Simulation summary

Q: What does SCAN+rVV10 give for a neutral Ga vacancy in Cu2GaAlO4 (space group Pmma) (32-atom cell)?
A: The net spin magnetisation per cell is 3 μ_B and the largest single-site spin moment (m<sub>max</sub>) is 0.256 μ_B.

Task: estimate the rMS-RPBEl result for neutral antisite Zr on the Lu sublattice (site 1 of 2) in triclinic Zr<sub>3</sub>Lu<sub>4</sub>O<sub>12</sub> (space group P-1, #2) (38-atom host supercell).
Answer: net spin magnetisation per cell 0.999 μ_B and largest single-site spin moment (m<sub>max</sub>) 0.371 μ_B

Task: estimate the PBEsol result for a neutral C vacancy in RbAmCO5 (space group P63/mmc) (48-atom cell).
Answer: net spin magnetisation per cell 20 μ_B and largest single-site spin moment (m<sub>max</sub>) 3.170 μ_B

Q: What does SCAN+rVV10 give for a substitutional Ti impurity at the Al site (site 9 of 9) in triclinic ordered In<sub>0.1</sub>Al<sub>0.9</sub>Sb (space group P1, #1) (site fraction 1/18)?
A: The net spin magnetisation per cell is 1 μ_B and the largest single-site spin moment (m<sub>max</sub>) is 0.934 μ_B.

Q: What does r2SCAN give for a substitutional Ti impurity at the In site (site 1 of 4) in rhombohedral Al<sub>3</sub>In<sub>4</sub>PAs<sub>6</sub> (space group R3m, #160) (site fraction 1/12)?
A: The net spin magnetisation per cell is 1 μ_B and the largest single-site spin moment (m<sub>max</sub>) is 0.809 μ_B.

Q: What does r2SCAN+D3(BJ) give for a substitutional Ca impurity at the Ga site in β-gallium(II) sulfide (site fraction 1/16)?
A: The net spin magnetisation per cell is 1 μ_B and the largest single-site spin moment (m<sub>max</sub>) is 0.169 μ_B.

Task: estimate the r2SCAN result for a substitutional Bi impurity at the Sn site in a sheet of Sn<sub>2</sub>HfS<sub>6</sub> (site fraction 1/8) (remark: doubtful).
Answer: net spin magnetisation per cell 0.500 μ_B and largest single-site spin moment (m<sub>max</sub>) 0.046 μ_B

Q: What does SCAN+rVV10 give for a substitutional Zr impurity at the Cu site in delafossite copper gallium oxide (x_Zr = 25%) (remark: doubtful: the moment doesn't fit the electron count, so bands are partly filled on this k-mesh)?
A: The net spin magnetisation per cell is 1.139 μ_B and the largest single-site spin moment (m<sub>max</sub>) is 0.526 μ_B.

Task: estimate the r2SCAN result for a neutral Zn vacancy (site 3 of 4) in Cd3Zn4O7 (space group R3m) (42-atom cell).
Answer: net spin magnetisation per cell 1.994 μ_B and largest single-site spin moment (m<sub>max</sub>) 0.341 μ_B

Q: What does PBEsol give for a neutral Zn vacancy (site 4 of 8) in trigonal ordered ZnSe<sub>0.5</sub>Te<sub>0.5</sub> (space group P3m1, #156) (48-atom host supercell) (remark: doubtful: the moment doesn't fit the electron count, so bands are partly filled on this k-mesh)?
A: The net spin magnetisation per cell is 0.815 μ_B and the largest single-site spin moment (m<sub>max</sub>) is 0.103 μ_B.

Task: estimate the PBEsol result for a neutral Mn vacancy (site 4 of 4) in trigonal Mn<sub>8</sub>Ta<sub>3</sub>Ti (space group P3m1, #156) (36-atom host supercell) (remark: doubtful).
Answer: net spin magnetisation per cell 1.425 μ_B

Q: What does r2SCAN give for a substitutional Au impurity at the Cu site in rhombohedral CuAgF<sub>6</sub> (space group R-3, #148) (site fraction 1/4)?
A: The net spin magnetisation per cell is 2 μ_B.

Q: What does PBEsol give for neutral antisite Cu on the Si sublattice (site 1 of 2) in rhombohedral GaCuSi<sub>2</sub>O<sub>6</sub> (space group R3, #146) (40-atom host supercell)?
A: The net spin magnetisation per cell is 3 μ_B and the largest single-site spin moment (m<sub>max</sub>) is 0.623 μ_B.

Q: What does r2SCAN give for a neutral Pd vacancy in orthorhombic PdK<sub>2</sub>O<sub>2</sub> (space group Cmc2<sub>1</sub>, #36) (30-atom host supercell)?
A: The net spin magnetisation per cell is 2 μ_B and the largest single-site spin moment (m<sub>max</sub>) is 0.357 μ_B.

Task: estimate the r2SCAN result for a substitutional Co impurity at the Fe site in double perovskite FeCa<sub>2</sub>SbO<sub>6</sub> (site fraction 1/4) (remark: not the ground state).
Answer: net spin magnetisation per cell 19 μ_B and largest single-site spin moment (m<sub>max</sub>) 4.068 μ_B

Q: What does r2SCAN+D4 give for a neutral Fr vacancy in rhombohedral Ag<sub>3</sub>Rb<sub>2</sub>FrSb<sub>2</sub> (space group R-3m, #166) (32-atom host supercell) (remark: doubtful)?
A: The net spin magnetisation per cell is 0.002 μ_B and the largest single-site spin moment (m<sub>max</sub>) is 0.000 μ_B.

Q: What does optB86b-vdW give for a neutral Ga vacancy in monoclinic AlGaMg<sub>3</sub>N<sub>4</sub> (space group Cc, #9) (36-atom host supercell) (remark: doubtful)?
A: The net spin magnetisation per cell is 2.925 μ_B.

Task: estimate the r2SCAN+D3(BJ) result for a substitutional Ca impurity at the Y site in cubic strontium yttrium oxide (space group Fd-3m, #227) (site fraction 1/8).
Answer: net spin magnetisation per cell 0.989 μ_B and largest single-site spin moment (m<sub>max</sub>) 0.120 μ_B

Task: estimate the TASK result for a substitutional Cd impurity at the In site in beta-indium monoselenide (site fraction 1/16) (remark: doubtful: the moment doesn't fit the electron count, so bands are partly filled on this k-mesh).
Answer: net spin magnetisation per cell 0.556 μ_B and largest single-site spin moment (m<sub>max</sub>) 0.038 μ_B

Q: What does PBEsol give for a substitutional Au impurity at the Mg site in cubic MnMgRb<sub>2</sub>F<sub>6</sub> (space group Fm-3m, #225) (site fraction 1/4)?
A: The net spin magnetisation per cell is 19 μ_B and the largest single-site spin moment (m<sub>max</sub>) is 4.381 μ_B.

Q: What does r2SCAN give for a substitutional Sb impurity at the Se site (next to 2 Mn) in orthorhombic MnGdCsSe<sub>3</sub> (space group Cmcm, #63) (site fraction 1/18) (remark: not the ground state)?
A: The net spin magnetisation per cell is 71 μ_B and the largest single-site spin moment (m<sub>max</sub>) is 7.071 μ_B.

Task: estimate the r2SCAN+D3(BJ) result for a substitutional Bi impurity at the Se site (site 2 of 3) in triclinic ordered RbSbS<sub>0.5</sub>Se<sub>1.5</sub> (space group P1, #1) (site fraction 1/12).
Answer: net spin magnetisation per cell 1 μ_B and largest single-site spin moment (m<sub>max</sub>) 0.347 μ_B

Task: estimate the DD-RSH-CAM result for a substitutional Y impurity at the Ca site in cubic calcium metasilicate perovskite (space group Pm-3m, #221) (x_Y = 25%) (remark: doubtful).
Answer: net spin magnetisation per cell 0.250 μ_B and largest single-site spin moment (m<sub>max</sub>) 0.156 μ_B

Task: estimate the PBEsol result for a neutral N self-interstitial in orthorhombic KH<sub>2</sub>N (space group P2<sub>1</sub>2<sub>1</sub>2, #18) (32-atom host supercell).
Answer: net spin magnetisation per cell 1 μ_B

Q: What does r2SCAN+rVV10 give for a substitutional N impurity at the O site (3-fold site) in monoclinic strontium pyrotantalate (space group C2/m, #12) (site fraction 1/21)?
A: The net spin magnetisation per cell is 1 μ_B and the largest single-site spin moment (m<sub>max</sub>) is 0.665 μ_B.

Q: What does r2SCAN+rVV10 give for a neutral Ga vacancy in triclinic GaCuCl<sub>2</sub>I<sub>2</sub> (space group P1, #1) (36-atom host supercell)?
A: The net spin magnetisation per cell is 1 μ_B and the largest single-site spin moment (m<sub>max</sub>) is 0.300 μ_B.

Task: estimate the r2SCAN+D3(BJ)-ATM result for a neutral Cd vacancy (site 2 of 4) in Cd4Hg3S6Se (space group R3m) (42-atom cell) (remark: doubtful: the moment doesn't fit the electron count, so bands are partly filled on this k-mesh).
Answer: net spin magnetisation per cell 0.998 μ_B and largest single-site spin moment (m<sub>max</sub>) 0.169 μ_B

Task: estimate the r2SCAN+rVV10 result for a neutral K vacancy in monoclinic ordered Rb<sub>1.5</sub>K<sub>0.5</sub>AgP (space group Pm, #6) (32-atom host supercell).
Answer: net spin magnetisation per cell 1 μ_B and largest single-site spin moment (m<sub>max</sub>) 0.095 μ_B

Q: What does r2SCAN give for Cr substituting for Ga in zinc-blende GaN (space group F-43m) (1 in 27)?
A: The net spin magnetisation per cell is 2.963 μ_B and the largest single-site spin moment (m<sub>max</sub>) is 2.440 μ_B.

Task: estimate the r2SCAN result for a substitutional Nb impurity at the W site in monoclinic WHfO<sub>5</sub> (space group Cc, #9) (site fraction 1/4).
Answer: net spin magnetisation per cell 1 μ_B and largest single-site spin moment (m<sub>max</sub>) 0.601 μ_B

Q: What does PBEsol give for V substituting for Cu in 3R β-CuCNS (space group R3m) (25% V)?
A: The net spin magnetisation per cell is 4 μ_B and the largest single-site spin moment (m<sub>max</sub>) is 2.154 μ_B.

Task: estimate the r2SCAN+D4 result for a substitutional Au impurity at the Zn site in monoclinic ZnBF<sub>5</sub> (space group C2/c, #15) (site fraction 1/4).
Answer: net spin magnetisation per cell 1 μ_B and largest single-site spin moment (m<sub>max</sub>) 0.573 μ_B